{"compound": "GaMgO4Sc", "space_group": "Imma, #74", "method": "LDA", "mean electron mass [m_e]": 0.34}